Calculated properties

YNi2P2 (I4/mmm) / r²SCAN / atomic volume 13.9 Å^3/atom
YbTh (P4/mmm) / r2SCAN+rVV10 / ΔEf 0.08 eV per atom
CrSbO4 (I41md) / r2SCAN+U / crystal density 6.08 g/cm^3 / energy relative to competing phases -120 meV per atom
NaPaO3 (R-3, no. 148) / r²SCAN / crystal density 6.39 g/cm^3 / energy relative to competing phases 81 meV per atom / E_coh 6.43 eV per atom